Calculations on SrPd5 (10-10) (P6/mmm) on a B6O (10-11) (R-3m) substrate with r²SCAN+rVV10 with HSE06 band edges (remark: this method failed a lab check: a barrier's change between two metals on one substrate) yield a barrier height ΦBn of 1.79 eV and a barrier height ΦBp of 1.01 eV.
Calculations on an AlxGa1−xAs (x = 0.6875)/ZnSe heterostructure on a (110) Ge substrate with HSE06 with spin–orbit coupling (remark: this method failed a lab check: barrier for electrons) yield a band offset CBM(ZnSe) − CBM(Al0.6875Ga0.3125As) of -0.293 eV.
Calculations on P-4m2 HgCdTe2(100) [zincblende (110)] on I4/mmm Sr2ZnN2(001) with r²SCAN+rVV10 with HSE06 band edges yield a band offset VBM(HgCdTe2) − VBM(Sr2ZnN2) of -0.68 eV and a band offset CBM(HgCdTe2) − CBM(Sr2ZnN2) of -1.87 eV.
With r²SCAN+rVV10 with HSE06 band edges, we obtain for P4/nmm CuMnAs(001) on Cmce Bi2TeO6(010) (remark: this method failed a lab check: a barrier's change between two metals on one substrate) a barrier height ΦBn of 0.46 eV and a barrier height ΦBp of 2.51 eV.
Calculations on an InAs1−xPx (x = 0.4375)/Cd0.5625Mg0.4375S0.0625Se0.9375 heterostructure on a (110) InP substrate with HSE06 with spin–orbit coupling (remark: this method failed a lab check: barrier for electrons) yield a band offset CBM(Cd0.5625Mg0.4375S0.0625Se0.9375) − CBM(InAs0.5625P0.4375) of 0.336 eV.
Calculations on the 1L GaS/Td-MoTe2 interface with r²SCAN+rVV10 yield an unrelaxed separation energy per unit area of 0.256 J m⁻², a vertical distance between the monolayer and the surface of 3.268 angstrom, a contact work function of 4.803 eV and a change in vacuum level upon adsorption of the 2D material of -0.047 eV.
With r²SCAN+rVV10, we obtain for a LuMg (110) (Pm-3m)/Te (10-10) (P3121) stack a shortest nearest-neighbour distance across the interface of 2.69 angstrom and an interface dipole Δ of -0.87 eV.
Calculations on a Fe3Al (100) (Fm-3m)/BaZrO3 (100) (Pm-3m) stack with r²SCAN+rVV10 yield a shortest nearest-neighbour distance across the interface of 1.97 angstrom and an interface dipole Δ of 0.76 eV.